Simulation summary

crystal & space group & method & K_0 [GPa] \\
\hline
Hf2Zr8CuAu intermetallic & I4/mmm & PBEsol & 110 \\